Computed values

ωB97X-D3(BJ) predicts that the abstraction MoOCl4(g) + SiCl3(g) → MoOCl3(g) + SiCl4(g) has a d(Mo-Cl) for the reacting bond of reactant 1 of 2.27 Å, a Mayer bond order (MBO) of the reactive Mo–Cl bond in the first reactant of 1.09 and a Hirshfeld atomic charge on molybdenum in reactant 1 of 0.82 e.

ωB97X-D3(BJ) predicts that gaseous MoCl(CO)2 (name: dicarbonylchloromolybdenum) (remark: a ground state's spin is unsure) has a d(Mo–Cl) of 2.311 Å, a distance between the central Mo atom and a coordinating C atom of 1.997 Å, a C–Mo–C interatomic angle of 83 °, a smallest ∠(C–Mo–Cl) of 137 ° and a max. bond angle C-Mo-Cl of 140 °.

ωB97X-D3(BJ) gives the encounter complex of MoCl4 and SiH2 preceding the gas-phase insertion that yields Mo(SiH2Cl)Cl3 (triplet electronic state) a Mo–Cl separation for the bond that undergoes scission in the reaction of 2.33 Å, a Mo-Cl MBO (bond broken on reaction) of 0.75, a Mo–Si separation for the bond created by the reaction of 3.00 Å, a molybdenum-silicon bond order from Mayer analysis for the bond that the reaction forms of 0.29, a Si–Cl separation for the bond created by the reaction of 2.34 Å and a silicon-chlorine bond order from Mayer analysis for the bond that the reaction forms of 0.59.

ωB97X-D3(BJ) predicts that the gas-phase ligand exchange MoOCl4 + SiH2Cl2 → MoH(O)Cl3 + SiHCl3 has a d(Mo-Cl) for the reacting bond of reactant 1 of 2.27 Å, a Mayer bond order (MBO) of the reactive Mo–Cl bond in the first reactant of 1.09, a Hirshfeld atomic charge on molybdenum in reactant 1 of 0.82 e, a second reactant's reacting Si–H bond length of 1.47 Å, a Si–H Mayer bond order in the second reactant (reacting bond) of 0.94 and a Hirshfeld charge on Si in the second reactant of 0.35 e.

ωB97X-D3(BJ) gives the pre-reactive complex in the gas-phase reaction of MoCl4 with (CH3)3CNH2 forming Mo((CH3)3CNH)Cl3 and HCl (triplet electronic state) a Mo–Cl separation for the bond that undergoes scission in the reaction of 2.26 Å, a Mo-Cl MBO (bond broken on reaction) of 1.05, a H–N separation for the bond that undergoes scission in the reaction of 1.02 Å, a H-N MBO (bond broken on reaction) of 0.95, a Mo–N separation for the bond created by the reaction of 2.30 Å and a molybdenum-nitrogen bond order from Mayer analysis for the bond that the reaction forms of 0.40.

ωB97X-D3(BJ) predicts that the gas-phase reaction MoOCl4 + Si(OH)(OSiH3)3 → MoO(OSi(OSiH3)3)Cl3 + HCl (second reactant: a molecular model of a lone silanol; surface modeled: silica) has a d(Mo-Cl) for the reacting bond of reactant 1 of 2.27 Å, a Mayer bond order (MBO) of the reactive Mo–Cl bond in the first reactant of 1.09, a Hirshfeld atomic charge on molybdenum in reactant 1 of 0.82 e, a second reactant's reacting H–O bond length of 0.96 Å and a H–O Mayer bond order in the second reactant (reacting bond) of 0.93.

PBE0-D3(BJ) predicts that gaseous MoCl4(NCMe)2 (NCMe: acetonitrile) has a central-atom-to-ligand Mo-Cl distance of 2.331 Å, a central-atom-to-ligand Mo-N distance of 2.105 Å, an intrinsic atomic orbital charge on the central Mo of 1.22 e and a QTAIM atomic charge q(Mo) at the central atom of 2.09 e.

ωB97X-D3(BJ) predicts that an intermediate complex in the ligand exchange MoCl4 + BH3 → MoHCl3 + BH2Cl in the gas phase (triplet spin state, new bonds formed and old bonds not yet broken) has a Mo–Cl separation for the bond that undergoes scission in the reaction of 2.57 Å, a Mo-Cl MBO (bond broken on reaction) of 0.40, a B–H separation for the bond that undergoes scission in the reaction of 1.27 Å, a B-H MBO (bond broken on reaction) of 0.68, a Mo–H separation for the bond created by the reaction of 1.95 Å and a molybdenum-hydrogen bond order from Mayer analysis for the bond that the reaction forms of 0.27.

ωB97X-D3(BJ) gives the abstraction MoO2Cl2(g) + SiCl3(g) → MoO2Cl(g) + SiCl4(g) a d(Mo-Cl) for the reacting bond of reactant 1 of 2.24 Å, a Mayer bond order (MBO) of the reactive Mo–Cl bond in the first reactant of 1.00 and a Hirshfeld atomic charge on molybdenum in reactant 1 of 0.89 e.

ωB97X-D3(BJ) gives the exchange reaction MoO2Br2(g) + Al(CH3)2Cl(g) → MoO2BrCl(g) + Al(CH3)2Br(g) a newly formed Mo–Cl bond distance in product 1 of 2.24 Å, a Mo–Cl Mayer bond order in the first product (new bond) of 1.00, a q_Hirshfeld(Mo) in product 1 of 0.86 e, an Al-Br distance (new bond, second product) of 2.27 Å, a MBO(Al–Br) for the new bond in the second product of 1.12 and a Hirshfeld partial charge q(Al) in the second product of 0.55 e.

ωB97X-D3(BJ) predicts that gaseous MoClBr⁺ (quartet, cation of: bromochloromolybdenum) has a d(Mo–Cl) of 2.160 Å, a d(Mo–Br) of 2.294 Å and a Br–Mo–Cl angle of 128 °.

ωB97X-D3(BJ) gives gas-phase silyl group transfer between MoOCl3 and Si2H6 producing MoO(SiH3)Cl2 and SiH3Cl a d(Mo-Cl) for the reacting bond of reactant 1 of 2.24 Å, a Mayer bond order (MBO) of the reactive Mo–Cl bond in the first reactant of 1.09, a Hirshfeld atomic charge on molybdenum in reactant 1 of 0.76 e, a length of the reacting Si–Si bond in the second reactant of 2.33 Å, a Mayer bond order of the reactive silicon–silicon bond in reactant 2 of 0.95 and a Hirshfeld charge of the reacting Si atom in the second reactant of 0.2 e.